Ba2FeO4 [I4/mmm], (001) surface by DFT-r2SCAN → E_vac − EF 2.0 eV